Computed values

Crystal	Space group	Case	Functional	Result
Li4AgH3	R-3m	-	r²SCAN, for the best-conducting or the mean polarisation	photon energy at which transitions between bands give an ε2 of 1 for the best-conducting or the mean polarisation 0.48 eV; energy of the lowest plasmon for the best-conducting or the mean polarisation 2.76 eV
1T-TaS₂	-	-	r²SCAN, for the best-conducting or the mean polarisation	photon energy at which transitions between bands give an ε2 of 1 for the best-conducting or the mean polarisation 0.73 eV; energy of the lowest plasmon for the best-conducting or the mean polarisation 21.35 eV
Ca₃Cu₂O₄Br₂	I4/mmm, tetragonal	-	r²SCAN, for the best-conducting or the mean polarisation	photon energy at which transitions between bands give an ε2 of 1 for the best-conducting or the mean polarisation 1.49 eV; energy of the lowest plasmon for the best-conducting or the mean polarisation 1.58 eV
LuBr₂	P3̄m1, trigonal	-	r²SCAN+rVV10, for the best-conducting or the mean polarisation	photon energy at which transitions between bands give an ε2 of 1 for the best-conducting or the mean polarisation 0.85 eV; energy of the lowest plasmon for the best-conducting or the mean polarisation 2.33 eV
Hg₂InNbF₆	P3, trigonal	-	r²SCAN+rVV10, for the best-conducting or the mean polarisation	photon energy at which transitions between bands give an ε2 of 1 for the best-conducting or the mean polarisation 0.58 eV; energy of the lowest plasmon for the best-conducting or the mean polarisation 4.65 eV
LuZnSi	P6̄m2, hexagonal	-	r²SCAN+rVV10, for the best-conducting or the mean polarisation	photon energy at which transitions between bands give an ε2 of 1 for the best-conducting or the mean polarisation 0.85 eV; energy of the lowest plasmon for the best-conducting or the mean polarisation 15.75 eV
LiAlSi	P6₃mc, hexagonal	wavelength: 250, thickness: 10	PBEsol, for the best-conducting or the mean polarisation	photon energy at which transitions between bands give an ε2 of 1 for the best-conducting or the mean polarisation 1.03 eV
KYI3	P6322	-	r²SCAN+rVV10, for the best-conducting or the mean polarisation	photon energy at which transitions between bands give an ε2 of 1 for the best-conducting or the mean polarisation 4.81 eV; energy of the lowest plasmon for the best-conducting or the mean polarisation 1.65 eV
Ca₂HgN	P6₃/mmc, hexagonal	-	r²SCAN+rVV10, for the best-conducting or the mean polarisation	photon energy at which transitions between bands give an ε2 of 1 for the best-conducting or the mean polarisation 0.60 eV
ScMgH₄	P4/mmm, tetragonal	-	r²SCAN+rVV10, for the best-conducting or the mean polarisation	photon energy at which transitions between bands give an ε2 of 1 for the best-conducting or the mean polarisation 1.19 eV; energy of the lowest plasmon for the best-conducting or the mean polarisation 2.10 eV
ScHfN₂	P6₃/mmc, hexagonal	-	r²SCAN, for the best-conducting or the mean polarisation	photon energy at which transitions between bands give an ε2 of 1 for the best-conducting or the mean polarisation 1.38 eV; energy of the lowest plasmon for the best-conducting or the mean polarisation 1.45 eV
Sr₂Cu₃O₅	Immm, orthorhombic	-	r²SCAN, for the best-conducting or the mean polarisation	photon energy at which transitions between bands give an ε2 of 1 for the best-conducting or the mean polarisation 0.57 eV; energy of the lowest plasmon for the best-conducting or the mean polarisation 2.82 eV
NaSnSe₂	R3̄m, rhombohedral	-	r²SCAN+rVV10, for the best-conducting or the mean polarisation	photon energy at which transitions between bands give an ε2 of 1 for the best-conducting or the mean polarisation 1.64 eV; energy of the lowest plasmon for the best-conducting or the mean polarisation 1.14 eV
Ag₄VO₄	I4̄, tetragonal	-	r²SCAN+rVV10, for the best-conducting or the mean polarisation	photon energy at which transitions between bands give an ε2 of 1 for the best-conducting or the mean polarisation 0.47 eV
InSnTe2	R-3m	-	r²SCAN+rVV10, for the best-conducting or the mean polarisation	photon energy at which transitions between bands give an ε2 of 1 for the best-conducting or the mean polarisation 0.43 eV; energy of the lowest plasmon for the best-conducting or the mean polarisation 14.45 eV
Ca₂ThS₃	P4/nmm, tetragonal	-	r²SCAN, for the best-conducting or the mean polarisation	photon energy at which transitions between bands give an ε2 of 1 for the best-conducting or the mean polarisation 0.33 eV; energy of the lowest plasmon for the best-conducting or the mean polarisation 1.92 eV